DFT results

crystal  case  theory  remark  Bader net atomic charge (NAC) of Cu [e]  total net charge on the ligands (Bader) [e]  displacement of the Cu atom toward the vacuum [Å]  smallest bond length linking the copper atom to the surface [Å]  number of bonds still linking the Cu atom to the surface
CuCl(110)  top Cu atom (originally bonded to 3 Cl) carrying 2 THF, surface area of 1.60 nm² per cell  r²SCAN+rVV10  a state may be metastable; the whole slab distorted, so it may not be the real surface  0.72  0.03  1.30  2.23  2